Computed values

We ran r2SCAN+rVV10 on a free-standing (001) film of 6 cation layers cut from monoclinic (P21/c) Hf0.5Zr0.5O2 (Hf and Zr in alternate planes, with 3 H2O taken up on each face per 27 Å² cell) (remark: not checked against measurements) and found that its surface stress along the 5.11 Å cell edge (tensile positive) is -0.12 N/m, its surface stress component perpendicular to the 5.11 Å axis (positive in tension) is -2.26 N/m and its absolute off-diagonal component of the surface stress tensor, with one axis along the 5.11 Å cell edge is 0.10 N/m.